Computed values

Fe3NiN [Pm-3m], -0.75% uniaxial strain along [110] / BLYP / computed band gap: 0.00 eV
GaAlBN$_{3}$ [No. 156] / SevenNet-l3i5 (machine-learned potential) / formation energy: -0.73 eV per atom